r2SCAN+U gives Cs2MnP2O7 in Pnma a specific heat c_v at 298 K of 0.429 J/(g K).